First-principles data

formula & symmetry & functional & mean atomic volume [A^3/atom] \\
\hline
Rb$_{4}$BeBr$_{6}$ & Cm & r2SCAN+rVV10 & 36 \\
ScMnGe & P-62m & r2SCAN & 17 \\
SrCaCr$_{2}$O$_{8}$ & I-4m2 & r2SCAN & 15 \\
Rb$_{5}$PdPoO$_{2}$ & P4/mmm & r2SCAN+rVV10 & 33 \\
TiAl$_{2}$Si & I4/mmm & r2SCAN & 15 \\
Ta$_{3}$W$_{2}$Pd & P4/mmm & r2SCAN & 17 \\
Ca$_{2}$LaSe$_{3}$ & P-3m1 & r2SCAN+rVV10 & 26 \\
K$_{3}$CeSn$_{2}$Se$_{6}$ & C2/m & r2SCAN+rVV10 & 29 \\
Rb$_{3}$Ce$_{2}$TmS$_{6}$ & C2/m & r2SCAN+rVV10 & 28 \\
Cr2FeIr & Immm & r2SCAN & 13 \\
La2Ir3Pd2B4 & Fmmm & r2SCAN & 15 \\
Mg$_{2}$FeTaO$_{6}$ & R3 & r2SCAN+U & 11 \\
SnMo6Te6 & C2/m & r2SCAN+rVV10 & 26 \\
YPdAs2 & I4/mmm & r2SCAN & 20 \\
La2MgCoSb & P4/mmm & r2SCAN+rVV10 & 26 \\
Rb3PbCe2S6 & C2/m & r2SCAN+rVV10 & 29 \\
SrMg2MnH8 & P-3m1 & r2SCAN & 10 \\
ZrTeS & P3m1 & r2SCAN+rVV10 & 27 \\
Y$_{3}$PdAl$_{3}$ & C2/m & r2SCAN & 23 \\
Cr$_{2}$VS$_{4}$ & Pbam & r2SCAN & 17 \\
Sr$_{2}$YbPaO$_{6}$ & R-3m & r2SCAN & 16 \\
Te$_{2}$Se & Pnnm & r2SCAN+rVV10 & 33 \\
Mg$_{2}$In$_{2}$S$_{5}$ & P-3m1 & r2SCAN+rVV10 & 22 \\
Mg$_{2}$MoRu & P4mm & r2SCAN & 17 \\